With PBEsol0, we obtain for tetragonal HfZr3O8 (P-4m2, no. 115) a calculated largest gap near EF of 6.452 eV and a calculated E_LUMO − E_HOMO of 6.452 eV.

Calculations on Bi substituting for Si in YScSi2O7 (C2) (1 in 6) with PBE0 yield a calculated largest gap near EF of 3.012 eV, a calculated E_LUMO − E_HOMO of 2.612 eV, a total magnetic moment per cell of 1 μB and a maximum local spin moment of 0.366 μB.